DFT results

## Ag2BiSbF8 (I4/mmm)
PBEsol results
remark: doubtful: the cell and its end members may not have kept one structure
ΔE_mix vs. P4/mmm AgBiF4 and P4/mmm AgSbF4: -0.221 meV/atom